DFT results

[vdW-DF3-opt1] Sc5Ag4In [P4/mmm], +2.25% biaxial strain in the (001) plane: density of states N(E) averaged over approximately E_F ± 0.2 eV = 0.890 states/eV per atom, total energy per atom referenced to zero strain = 5.969 meV atom⁻¹, average in-plane stress (tensile positive) = 2.188 GPa
[r2SCAN] LiAs3O8 [C2/m, monoclinic]: atomic volume = 11.5 Å^3/atom
[LDA] Zn2Si2P3Sb [C2] (remark: doubtful): conduction-band effective mass = 0.26 m_0
[r2SCAN] Y2Sc6SbAs7 [Imm2, orthorhombic]: atomic volume = 22.3 Å^3/atom
[MACE-MPA-0 (machine-learned potential)] Y3Al3Ta2O14 [C2, monoclinic]: Hill-averaged shear modulus G_H = 41.71 GPa, isotropic Young's modulus in the Voigt–Reuss–Hill (VRH) scheme = 111.0 GPa, Hill-averaged Poisson ratio = 0.331, isotropic aggregate V_P = 5.757 km/s, transverse elastic wave velocity in the polycrystal = 2.894 km/s, Debye characteristic temperature from elastic data = 399.5 K
[r2SCAN] FePt2 [I41/amd], spins alternating (110) planes: atomic volume = 14.5 Å^3/atom
[MACE-MPA-0 (machine-learned potential)] NaAuCl4 [C2/c, monoclinic]: min. optical phonon freq. at Γ (imag. as negative) = 30.05 cm-1
[PBEsol+SOC] Mn2CoZnC [P4/mmm, tetragonal]: density of states N(E) averaged over approximately E_F ± 0.2 eV = 0.868 states/eV per atom, highest spin moment of any atom = 2.176 Bohr magnetons, max. abs. orbital moment on a single atom = 0.084 Bohr magnetons